Computed values

- sinoite (disilicon dinitride oxide), B–Al defect pair (B_Si–Al_Si), charge 0, spin 1, about C1 symmetry, nucleus: Si with 1 O at 1.60 Å and 3 N at 1.70 to 1.81 Å, 4.29 Å from the atom with the most spin: DD-PBE0 on HSE06 geometries net spin on the atom (in its Voronoi cell) -0.002 electrons
- single Zr-for-W substitution 3.1 Å under the terminating Si plane of tetragonal WSi2(112): r2SCAN+rVV10 on rescaled rev-vdW-DF2 geometries (remark: the same calculation in rev-vdW-DF2 missed its lab check on pure metals) substitution energy (Zr taken from solid Zr, W returned to solid W) 0.12 eV, segregation energy (from the like site 5.1 Å deep, negative if this site is favored) -0.46 eV